compound, system, functional, remark, d_min(O–Al) [Å], maximum O–Al bond length [Å]
bare a-Al2O3, "surface O atom (bonded to 3 Al; 1.3 Å below the adsorbate-free surface's top heavy atom) beside intact adsorbed RuCp2, θ = 0.90 nm⁻²", r2SCAN+rVV10, "one small patch, and a learned potential made the glass; a bond of the surface opens", 1.71, 2.11